{"compound": "180° polarization domain wall on the (010) plane of orthorhombic HfO2 (space group No. 29, Pca2_1)", "system": "in-register polar layers with reversed tetragonal pattern (locally Pbca), a strained 0%, b strained -3%", "method": "r2SCAN+rVV10", "Hf mean bond length (moving domain wall, transition state) [angstrom]": 2.170}
{"compound": "(Bi, Li) co-doped SrHfO3 perovskite (1 Bi and 1 Li on Sr sites per 8 f.u.)", "system": "min-energy config. found, stress = 0, SG Pm", "method": "r2SCAN+rVV10", "remark": "not checked against measurements", "average bond length dav of Hf [angstrom]": 2.078, "shortest Hf–X bond (X = any bonded atom) [angstrom]": 2.022, "Hf effective coordination number": 5.9, "largest Hf displacement magnitude u_max from ideal positions [angstrom]": 0.10, "largest O displacement magnitude u_max from ideal positions [angstrom]": 0.50}